compound  system  functional  remark  result
gaseous C2HF5⁻  doublet, much stretched, anion of: pentafluoroethane  ωB97X-D3(BJ)  the ion is at best metastable  lowest Hirshfeld partial charge on any F atom -0.59 e; most positive fluorine Hirshfeld atomic charge -0.10 e; minimum stockholder (Hirshfeld) spin population at an individual F atom 0.01; highest fluorine atomic spin population (Hirshfeld) 0.23
gaseous CHF2CHF⁺  singlet, cation of: 1,2,2-trifluoroethyl radical  ωB97X-D3(BJ)  -  lowest Hirshfeld partial charge on any F atom -0.02 e; most positive fluorine Hirshfeld atomic charge 0.17 e; minimum Hirshfeld group charge q(CH) 0.31 e; maximum Hirshfeld group charge q_max(CH) 0.56 e